Simulation summary

dissociation of adsorbed SiCl3CH2CHCH2 into adsorbed CH2CHCH2 and SiCl3 on the Si-terminated NiSi2(111) surface by rev-vdW-DF2 => carbon-silicon distance in the activated complex (bond being broken) 2.02 Å, magnitude of the imaginary vibrational wavenumber at the saddle point, slab kept rigid 82 cm^-1, net adsorbate charge at the transition state from Bader analysis -0.57 e, ZPE correction to the forward barrier -0.07 eV
dissociation of adsorbed SiH2CH3 into adsorbed CH3 and SiH2 on the Si-terminated TaSi2(10-12) surface by rev-vdW-DF2 => carbon-silicon distance in the activated complex (bond being broken) 2.16 Å, magnitude of the imaginary vibrational wavenumber at the saddle point, slab kept rigid 179 cm^-1, net adsorbate charge at the transition state from Bader analysis -0.28 e, ZPE correction to the forward barrier 0.00 eV
elementary step SiH2CH3* + * → CH3* + SiH2* on Si-terminated TiSi2(111) in the C54 phase by rev-vdW-DF2 => carbon-silicon distance in the activated complex (bond being broken) 2.26 Å, magnitude of the imaginary vibrational wavenumber at the saddle point, slab kept rigid 194 cm^-1, net adsorbate charge at the transition state from Bader analysis -0.40 e, ZPE correction to the forward barrier -0.04 eV
dissociation of adsorbed SiICH3 into adsorbed CH3 and SiI on the Si-terminated NbSi2(10-12) surface by rev-vdW-DF2 (remark: the surface itself rearranges) => carbon-silicon distance in the activated complex (bond being broken) 2.25 Å, magnitude of the imaginary vibrational wavenumber at the saddle point, slab kept rigid 251 cm^-1, net adsorbate charge at the transition state from Bader analysis -0.50 e, ZPE correction to the forward barrier -0.03 eV